DFT results

With r²SCAN, we obtain for V$_{4}$AuInC$_{2}$ (#187) a zz component of the C electric-field-gradient tensor in its principal axis system of 0.07 ×10²¹ V/m².
Calculations on FeCoGeSi (#4) with r²SCAN + spin-orbit coupling yield a m$_{L}$(Fe) with the spin axis along [0.44 0 1] of 0.025 μ_B, a m$_{L}$(Co) with the spin axis along [0.44 0 1] of 0.008 μ_B, a m$_{L}$(Fe) with the spin axis along [1 0 −0.43] of 0.021 μ_B and a m$_{L}$(Co) with the spin axis along [1 0 −0.43] of 0.005 μ_B.
Calculations on KMnScTe$_{3}$ (#63) with r²SCAN + spin-orbit coupling yield a m$_{L}$(Mn) with the spin axis along [−0.08 1 0] of 0.041 μ_B and a m$_{L}$(Mn) with the spin axis along [1 0.01 0] of 0.042 μ_B.
Calculations on Ca$_{5}$Zn$_{2}$N (#62) with r²SCAN yield a zz component of the N electric-field-gradient tensor in its principal axis system of 0.44 ×10²¹ V/m², an electric field gradient asymmetry η at the nitrogen nucleus of 0.44, an unsigned quadrupole coupling constant (QCC) of N of 0.216 MHz and a maximum nitrogen nuclear quadrupole resonance (NQR) frequency of 0.186 MHz.
Calculations on MgPt$_{4}$In$_{3}$ (#139) with r²SCAN yield a VLT (10 nm film) of 37 %.
With r²SCAN+rVV10 with HSE06 band edges, we obtain for the platinum diselenide/bismuth telluroiodide vdW heterojunction (remark: this method failed a lab check: barrier for holes) a VBO (BiTeI − PtSe$_{2}$) of -0.464 eV.
With r²SCAN, we obtain for HfPdAu2 (Pmmn) a zz component of the Au electric-field-gradient tensor in its principal axis system of -5.18 ×10²¹ V/m², an electric field gradient asymmetry η at the gold nucleus of 0.87, an unsigned quadrupole coupling constant (QCC) of Au of 68.5 MHz and a maximum gold nuclear quadrupole resonance (NQR) frequency of 38.3 MHz.
With r²SCAN, we obtain for the 189Os Mössbauer spectrum of Sm3Os4Ge13 (Pm-3n) a Mössbauer quadrupole coupling of osmium of 3.43 mm/s, a zz component of the Os electric-field-gradient tensor in its principal axis system of 4.81 ×10²¹ V/m² and an electric field gradient asymmetry η at the osmium nucleus of 0.00.
With r²SCAN+rVV10 with HSE06 band edges, we obtain for monolayer BiOBr on Ru(10-10) (remark: this method failed a lab check: a barrier's change between two contacts, against spectra) a Schottky barrier height for electrons of -0.537 eV.
With r²SCAN, we obtain for NbAuAl (#187) an unsigned quadrupole coupling constant (QCC) of Au of 155 MHz and a maximum gold nuclear quadrupole resonance (NQR) frequency of 77.7 MHz.
With HSE06 + spin-orbit coupling, we obtain for positive charge carriers (holes) in tetragonal Rb$_{2}$KInF$_{6}$ (remark: The holes are so heavy that they may hop rather than move in bands, which the calculation assumes) a thermoelectric power (TEP) at 600 K with doping of 1e+18 per cubic centimetre of 861 μV K⁻¹, a thermoelectric power (TEP) at 600 K with doping of 1e+19 per cubic centimetre of 663 μV K⁻¹, a thermoelectric power (TEP) at 600 K with doping of 1e+20 per cubic centimetre of 464 μV K⁻¹ and a thermoelectric power (TEP) at 600 K with doping of 1e+21 per cubic centimetre of 264 μV K⁻¹.
With r²SCAN + spin-orbit coupling, we obtain for Fe$_{5}$Zn$_{3}$ (#65) a magnetic anisotropy constant K of 0.66 MJ/m³, a magneto-crystalline anisotropy energy E$_{MCA}$ of 0.082 meV per magnetic atom, an anisotropy field B$_{a}$ of 1.1 T, a κ (magnetic hardness) of 0.60 and a theoretical (BH)_max of 457 kJ/m³.
With r²SCAN, we obtain for La$_{3}$FeInS$_{7}$ (#173) a magnetic transition temperature from mean-field theory (MFT) of 198 K, a Curie–Weiss temperature of -201 K, a magnon band width of 26 meV, a fastest spin-wave speed of 13 km s⁻¹ and a minimum spin-wave velocity of 0.56 km s⁻¹.
With r²SCAN, we obtain for the 193Ir Mössbauer effect in LaIrIn (#62) a quadrupole splitting ΔE$_{Q}$ of Ir of 4.35 mm/s, a zz component of the Ir electric-field-gradient tensor in its principal axis system of 26.8 ×10²¹ V/m² and an electric field gradient asymmetry η at the iridium nucleus of 0.56.
Calculations on the lead selenide (100) [Fm$\bar{3}$m]/nickel bromide (0001) [R$\bar{3}$m] heterojunction with r²SCAN+rVV10 with HSE06 band edges (remark: this method missed its lab check) yield a CBO (PbSe − NiBr$_{2}$) of -0.75 eV.
Calculations on TaFeB$_{2}$ (#62) with r²SCAN + spin-orbit coupling yield a magnetic anisotropy constant K of 0.58 MJ/m³ and a magneto-crystalline anisotropy energy E$_{MCA}$ of 0.14 meV per magnetic atom.